DFT results

lanthanum zinc tin hydride (LaZnSnH) (P4/nmm, No. 129) | r²SCAN | unscreened plasma frequency 2.09 eV | Fermi velocity vF (rms) 6.39 ×10⁵ m/s | resistivity–mean free path product (ρλ) 76.8 ×10⁻¹⁶ Ω m² | smallest intraband plasma frequency 1.50 eV | maximum plasma frequency 2.32 eV | ρλ along the most favorable axis 64.9 ×10⁻¹⁶ Ω m²
Nb2Ni2Au (P4/mbm) | r²SCAN | unscreened plasma frequency 3.30 eV | Fermi velocity vF (rms) 2.96 ×10⁵ m/s | resistivity–mean free path product (ρλ) 14.2 ×10⁻¹⁶ Ω m² | smallest intraband plasma frequency 2.65 eV | maximum plasma frequency 4.33 eV | ρλ along the most favorable axis 8.34 ×10⁻¹⁶ Ω m²